First-principles data

With LDA on r2SCAN+rVV10 geometries, we obtain for a (111)-cut slab of r-phase (R3) HfO2 with 4 cationic layers and vacuum on both sides (indices referred to a 5.1 × 5.1 × 5.1 Å cell, clean surfaces, faces labeled by the as-cut polarization) (remark: not checked against measurements) a bulk energy difference ΔE, parent phase minus monoclinic (P21/c) phase of 182.9 meV per cation.
With r2SCAN on r2SCAN+rVV10 geometries, we obtain for a slab model of the orthorhombic Pca21 Hf0.5Zr0.5O2 (001) surface (free-standing, 6 cation layers) (1 O removed per 26 Å² on each side and 2 F added for each one removed, polar axis along [001], Hf and Zr on alternating planes, faces identified by the as-cut polarization) (remark: not checked against measurements) a bulk energy difference ΔE, parent phase minus monoclinic (P21/c) phase of 55.3 meV per cation.